First-principles data

| Crystal | System | Theory | Remark | Energy of the deepest well located, relative to the separated reactants [eV] | Energy of the separated products relative to the most strongly bound state found [eV] |
|---|---|---|---|---|---|
| surface-fluorinated β-Ga₂O₃(010), 11.6 F nm⁻² | ligand transfer F* + AlCl3 → Cl* + AlFCl2, which hands Cl to a top Ga atom (originally bonded to 3 F and 2 O), 1.37 nm² surface cell | HSE06-D3(BJ)//r2SCAN+rVV10 | not checked against measurements; the surface is metastable, as it has a lower form | -3.14 | 2.45 |